Simulation summary

formula, space group, functional, remark, ΔE_mix vs. P-1 BiTaO4 and P-1 InTaO4 [meV/atom]
indium bismuth tantalum oxide (InBi3Ta4O16), P1, r2SCAN, doubtful: the cell and its end members may not have kept one structure, 13.96